monoclinic SnGaCo (No. 12) was studied in DFT (r2SCAN), where its number of electrons in occupied 5s states per Sn atom equals 1.4, its occupied Sn 5s band center relative to the Fermi level equals -7.37 eV, its number of electrons in occupied 5p states per Sn atom equals 2.5 and its occupied Sn 5p band center relative to the Fermi level equals -4.05 eV.
Within DFT (r2SCAN), CrFe2GaN (C2/m) is found to have a number of electrons in occupied 4p states per Ga atom of 2.6, an occupied Ga 4p band center relative to the Fermi level of -3.51 eV, a number of electrons in occupied 2p states per N atom of 4.3 and an occupied N 2p band center relative to the Fermi level of -6.73 eV.
alpha-platinum(IV) iodide was studied in r²SCAN+rVV10, where its number of electrons in occupied 5d states per Pt atom equals 8.6, its DOS-weighted average of E − E_VBM over occupied Pt 5d states equals -3.81 eV, its number of electrons in occupied 5p states per I atom equals 5.1 and its DOS-weighted average of E − E_VBM over occupied I 5p states equals -2.31 eV.
monoclinic Sn2RhCoTa2 (No. 6) was studied in DFT (r2SCAN), where its number of electrons in occupied 5s states per Sn atom equals 1.3, its DOS-weighted average of E − E_VBM over occupied Sn 5s states equals -7.84 eV, its number of electrons in occupied 5p states per Sn atom equals 3.0 and its DOS-weighted average of E − E_VBM over occupied Sn 5p states equals -2.84 eV.
tetragonal Ga2Rh3Ti (No. 123) was studied in DFT (r2SCAN), where its number of electrons in occupied 4p states per Ga atom equals 2.1 and its occupied Ga 4p band center relative to the Fermi level equals -4.54 eV.
Within r²SCAN+U+rVV10, monoclinic MnAg3Br7 (No. 8) is found to have a number of electrons in occupied 4d states per Ag atom of 9.7, an occupied Ag 4d band center relative to the Fermi level of -3.10 eV, a number of electrons in occupied 3d states per Mn atom of 5.2, an occupied Mn 3d band center relative to the Fermi level of -3.72 eV, a number of electrons in occupied 4p states per Br atom of 5.5 and an occupied Br 4p band center relative to the Fermi level of -2.38 eV.
tetragonal AgRhCa4 (No. 123) was studied in DFT (r2SCAN), where its number of electrons in occupied 4d states per Rh atom equals 9.1, its occupied Rh 4d band center relative to the Fermi level equals -1.71 eV, its number of electrons in occupied 4d states per Ag atom equals 9.9 and its occupied Ag 4d band center relative to the Fermi level equals -5.30 eV.
TiCrRhAl (F-43m) was studied in DFT (r2SCAN), where its number of electrons in occupied 3p states per Al atom equals 2.5 and its occupied Al 3p band center relative to the Fermi level equals -3.53 eV.
Within DFT (r2SCAN), Ruddlesden–Popper Ti3Sr4O10 is found to have a number of electrons in occupied 3d states per Ti atom of 2.0, a DOS-weighted average of E − E_VBM over occupied Ti 3d states of -3.28 eV, a number of electrons in occupied 2p states per O atom of 5.1 and a DOS-weighted average of E − E_VBM over occupied O 2p states of -2.14 eV.
Within DFT (r2SCAN), monoclinic Cu2La2P3 (No. 12) is found to have a number of electrons in occupied 5d states per La atom of 2.1, a number of electrons in occupied 4f states per La atom of 0.2, an occupied La 4f band center relative to the Fermi level of -2.00 eV, a number of electrons in occupied 3d states per Cu atom of 9.7, an occupied Cu 3d band center relative to the Fermi level of -3.08 eV and a number of electrons in occupied 3p states per P atom of 3.9.
InTi2F8 (Immm) was studied in r²SCAN+U, where its number of electrons in occupied 2p states per F atom equals 5.5 and its occupied F 2p band center relative to the Fermi level equals -6.25 eV.
TiFeGe2 (P4/nmm) was studied in DFT (r2SCAN), where its number of electrons in occupied 3d states per Ti atom equals 3.0, its occupied Ti 3d band center relative to the Fermi level equals -1.83 eV, its number of electrons in occupied 3d states per Fe atom equals 6.7, its occupied Fe 3d band center relative to the Fermi level equals -2.89 eV, its number of electrons in occupied 4s states per Ge atom equals 1.4 and its occupied Ge 4s band center relative to the Fermi level equals -8.91 eV.